Calculated properties

Crystal  Symmetry  Functional  Remark  Mixing enthalpy with respect to Cmcm ZrTi₂N₄ and Cmcm ZrV₂N₄ [meV atom⁻¹]
zirconium titanium vanadium nitride ZrTiVN₄  Cmc2₁  r²SCAN  doubtful: the cell and its end members may not have kept one structure  -12.37
zirconium titanium vanadium nitride Zr₂TiV₃N₈  Cm  r²SCAN  doubtful: the cell and its end members may not have kept one structure  -3.970